Computed values

Calculations on rhombohedral Ag6ZnGa8 (space group R-3, #148) with DFT-r2SCAN yield an occupation n_4p per Ga atom of 2.2 and a Ga 4p-band center vs. EF (occupied states) of -4.01 eV.
With r2SCAN+rVV10, we obtain for monoclinic C9H16O5S (space group P2_1, #4) a B/G of 1.89, a longitudinal elastic wave velocity (vl) of 4.08 km/s, a shear wave velocity of 2.27 km/s, a Debye-averaged speed of sound of 2.53 km/s, a Debye temperature θD of 372 K and a minimum lattice contribution to the thermal conductivity of 1.2 W/mK.
Calculations on monoclinic Ca4NBr5 (space group C2/m, #12) with r2SCAN+rVV10 yield a formation energy per atom of -2.02 eV/atom.
With DFT-r2SCAN, we obtain for tetragonal FeNi15Cu4 (space group P4/mmm, #123) a mean net atomic charge of Fe from Bader analysis of 0.53 e, a mean net atomic charge of Ni from Bader analysis of -0.05 e and a mean net atomic charge of Cu from Bader analysis of 0.04 e.